{"formula": "CsSb2O4(PO4)", "sg": "C2/m", "xc": "r2SCAN", "P 3p electron count per atom (filled states)": 1.1, "band center ε_3p − E_VBM of occupied P states [eV]": -5.62, "O 2p electron count per atom (filled states)": 5.1, "band center ε_2p − E_VBM of occupied O states [eV]": -2.53}